Simulation summary

crystal & case & method & remark & result \\
\hline
Co(0001) with adsorbed CH$_2$CNHCH$_2$ & - & rev-vdW-DF2 & - & q$_{Bader}$(ads) -0.65 e; ΔΦ (after minus before adsorption) at one adsorbate per 0.85 nm² -1.09 eV; maximum harmonic vibrational wavenumber of the adsorbate 3338 cm-1 \\
gaseous SnF(dmamp) & name: (1-dimethylamino-2-methyl-2-propoxo)fluorotin & r2SCAN-D4//ωB97X-D3(BJ) & not checked against measurements & vertical ionization energy 8.34 eV; adiabatic ionization energy 8.04 eV; adiabatic EA with rearrangement of the anion 0.26 eV; anion vertical detachment energy (after anion rearrangement) 1.21 eV \\
clean Si(001)-2×1 & band of the antisymmetric Si-H stretch of SiH3 bonded to Si (one mode per cell) at the reacting site after the step Si2H6(g) → Si2H5* + H* (at the two atoms of one dimer (bare Si and bare C)), 2.4 nm² cell & PBEsol & not checked against measurements; the product may have lower forms & IR intensity per cell from the dynamic dipole normal to the surface 31 km/mol \\
beta-silicon nitride & Fe substitutional on Si, M$_{tot}$ = 4 μ_B at q = 0, M$_{tot}$ = 5 μ_B at q = -1 & DD-r2SCAN & the spin is unsure; may be a broken-symmetry spin state & mass-weighted lattice relaxation ΔQ between the 0 and -1 charge states 1.06 amu^½ Å; maximum atomic displacement between charge states 0 and -1 0.10 Å \\